First-principles data

HSE06 on r²SCAN geometries run on As-site-doped GaAs (F-43m) with 6.9×10²⁰ Ge atoms per cm³ (3.12% of that sublattice), periodically repeated neutral dopants, lattice constants fixed at the undoped r2SCAN values, no SOC (remark: not checked against measurements) finished: CBM-referenced L-valley energy of the dopant-free host = 0.411 eV, conduction valley shift (EL − Ec)_doped − (EL − Ec)_undoped = -0.017 eV
rev-vdW-DF2//r²SCAN+rVV10 run on a-HfO2 with a surface OH coverage of 6.7 per nm², reaction O-H* + HfCp(NMe2)3 → O-Hf(NMe2)3* + CpH (HfCp(NMe2)3 = (cyclopentadienyl)tris(dimethylamido)hafnium), 1.19 nm² of surface per supercell (remark: r2SCAN+rVV10 missed its lab check on barriers; a higher saddle may lie on the way; crowded by its periodic images; one patch of a glass that a learned potential made; other bonds change too) finished: TS energy relative to separated reactants = -0.42 eV